DFT results

interstitially incorporated O2 molecule in amorphous indium-zinc oxide (In:Zn molar ratio of 2:1), Fermi level at the conduction band minimum, against O2 gas | hybrid DFT (HSE06) (remark: a learned potential made the glass; not checked against measurements, and a related check on crystals missed; without dispersion) | standard deviation over sites beside voids of the formation energy (charge 0): 0.34 eV